Calculated properties

Within rev-vdW-DF2, incoming N atom adsorbed on Ir(111) with 2.9 PF3 per nm² already on the surface (simulation cell of 1.03 nm² in the surface plane) is found to have a shortest bond from adsorbate N to surface Ir of 1.94 Å.